First-principles data

We ran r²SCAN on AgAu14Al in #123 and found that its Fermi-level DOS including spin-orbit effects is 0.34 per eV per atom. We ran r²SCAN on La2Rh4GeSi3 in #115 and found that its real part of the relative permittivity at 633 nm is -3.3 and its imaginary relative permittivity (2nk) at 633 nm is 13. We ran r²SCAN on CaNi5Sb3 in #63 and found that its PDOS(E_F) of calcium 3d orbitals per eV per atom of Ca is 0.31, its PDOS(E_F) of nickel 3d orbitals per eV per atom of Ni is 0.57, its PDOS(E_F) of antimony 5s orbitals per eV per atom of Sb is 0.032 and its PDOS(E_F) of antimony 5p orbitals per eV per atom of Sb is 0.34. When FeMoCl6 in P-31c is calculated with r²SCAN+U+rVV10, the average spin moment per Fe atom including induced moments is 5 Bohr magnetons and the average spin moment per Mo atom including induced moments is 3 Bohr magnetons.